Computed values

Formula, Symmetry, System, Theory, Remark, Result
Ca₄BiTe₂Br, Cccm, -, PBEsol, doubtful: the gap is so narrow that the bands may be inverted, direction-averaged hole mass m_h (harmonic mean) 0.225 m₀
Rb2Pt3S4, Fmmm, -, HSE06, -, theoretical largest gap near E_F 2.478 eV; theoretical E_gap (HOMO-LUMO) 2.478 eV
Ti₄Fe₅Al, P4/mmm, "(1 1 0) surface plane, 4.1 Å thick", EAM (force field), -, surface energy per unit area 1.69 J/m²
Cs₄CrTe₄, I-42m, -, GAM, doubtful: it includes the strain energy of another functional's geometry, ΔH_f -0.64 eV atom⁻¹
Zr2TiAu, P4/mmm, "neutral Ti vacancy, 32-atom cell, from the pure elements", HSE06, doubtful: it includes the strain energy of another functional's geometry, energy of formation 2.74 eV
Ti₃VC₃, Cmcm, "Hf atom occupying a Ti lattice site (site 2 of 2), 1 of 12 replaced", r2SCAN+SOC, -, electronic DOS in a window of about ±0.4 eV centered on the Fermi energy 0.413 states/eV per atom
ordered Hf₀.₂₅Zr₀.₇₅P, P3m1, "neutral Zr monovacancy (site 3 of 3), calculated in a cell of 32 atoms", r2SCAN, -, average outward displacement of the defect's nearest neighbors -0.024 Å; max. displacement of host atoms 0.106 Å
C54 RuAl₂, -, "Mn atom occupying a Ru lattice site, doped with 25% manganese", AM05, "doubtful: the moment doesn't fit the electron count, so bands are partly filled on this k-mesh", net spin magnetization integrated over the cell 0.825 μ_B; largest single-site spin moment (m_max) 0.879 μ_B
Fe2Co3, R-3m, -, PBEsol, -, electronic DOS in a window of about ±0.2 eV centered on the Fermi energy 0.875 states/eV per atom; spin polarisation near the Fermi level -64.00 %; largest single-site spin moment (m_max) 2.601 μ_B; magneto-crystalline anisotropy energy per atom (positive values indicate an easy axis) -0.004 meV per atom; uniaxial magnetocrystalline anisotropy constant K_u (positive for easy axis) -0.052 MJ/m³; orbital moment m_orb of the most strongly magnetic element 0.048 μ_B
BaMgS₂, Pnma, "(1 0 0) surface plane, 14.3 Å thick", HISS+SOC, -, theoretical E_g (direct) 2.350 eV
WMo₂S₅Te, Cm, "isolated sheet, 1L", HSE12s, doubtful, E_vac − E_CBM 3.64 eV
Heusler Co₂MnGa, Fm-3m, "Nb atom occupying a Ga lattice site, 1 of 8 replaced", r2SCAN+rVV10, -, substitutional energy 0.14 eV